Calculated properties

We ran vdW-DF-cx on PbFCl-type PbIF and found that its net magnetic moment μ is 0.0 μB per atom. When Cs2CdI2Cl2 [I4/mmm] is calculated with HSEsol, the calculated bandgap is 3.4 eV. We ran PBE on Fe4Co3Al [R-3m] and found that its net magnetic moment μ is 1.7 μB per atom. When YAsTe [Pnma] is calculated with r2SCAN+rVV10, the average volume per atom is 25 Å3/atom. We ran r2SCAN+U+rVV10 on Tl3MnBr5 [C2/m] and found that its density is 6.57 g/cm^3 and its formation energy with respect to competing phases is 39 meV atom⁻¹. We ran PBE on FeAlF5 [Immm] and found that its formation energy per atom is -2.8 eV/atom. We ran PBE on CeFe2B6 [Immm] and found that its density is 6.53 g/cm^3, its formation energy with respect to competing phases is -46 meV atom⁻¹, its cohesive energy of the solid is 6.31 eV/atom and its DOS at the Fermi level is 0.35 per eV per atom. We ran r2SCAN on WCoSi [Cmcm] and found that its average volume per atom is 12 Å3/atom. When TaIr [P4/mmm] is calculated with PBE, the density is 19.24 g/cm^3, the formation energy with respect to competing phases is -11 meV atom⁻¹, the cohesive energy of the solid is 8.33 eV/atom and the DOS at the Fermi level is 0.73 per eV per atom. We ran r2SCAN on L21 Co2TiSn and found that its rigidity modulus is 92 GPa and its elastic modulus is 234 GPa. We ran PBE on Zr6SiBi2 [P-62m] and found that its formation energy per atom is -0.5 eV/atom. When Sr2MnO3Cl [P4/nmm] (double counting: following, kelvin: 600) is calculated with PBEsol+DMFT at 600 K, the proportion of states on the magnetic ions at that gap's poorer edge is 56 %. When Sr2AlSbO6 [Cmcm] is calculated with r2SCAN, the average volume per atom is 12 Å3/atom. When antiperovskite Sc3InN [Pm-3m] is calculated with r2SCAN, the rigidity modulus is 89 GPa and the elastic modulus is 212 GPa. We ran r2SCAN on Mn2ScTaO6 [R3] and found that its calculated bandgap is 2.6 eV. We ran r2SCAN+rVV10 on YThPSe3 [P21/m] and found that its calculated bandgap is 0.0 eV. When Li2ZrCl6 [R-3] is calculated with r2SCAN+rVV10, the formation energy per atom is -2.2 eV/atom. When MoN [P-6m2] is calculated with r2SCAN, the density is 9.14 g/cm^3, the cohesive energy of the solid is 5.70 eV/atom and the DOS at the Fermi level is 0.45 per eV per atom. In experiments on MoN (hexagonal), the density is 9.2 g/cm³ (298 K). When Cs5AuBi2 [I4/mcm] is calculated with HSE06, the calculated smallest direct band-gap energy E_g,dir is 1.10 eV. We ran r2SCAN on PbCuO2 [Imma] and found that its maximum magnetic moment on an individual atom is 0.55 μB, its volume magnetization μ_0M is 0.00 T and its magnetic energy difference ΔE = E_other − E_FM (lowest-energy other order) is -79.5 meV per magnetic atom. When KLaSe2 [R-3m] is calculated with r2SCAN+rVV10, the energy change ΔE on giving off solid Se is 3.80 eV/atom and the weight loss as selenium in the first decomposition step is 11.8 %. We ran PBEsol on BaNiS2 [P4/nmm] and found that its calculated bandgap is 0.0 eV. When RbNa3PbO3 [P21] is calculated with r2SCAN, the formation energy per atom is -1.3 eV/atom. When CuNiO2 [C2] is calculated with r2SCAN, the density is 6.80 g/cm^3, the formation energy with respect to competing phases is 37 meV atom⁻¹ and the cohesive energy of the solid is 4.48 eV/atom.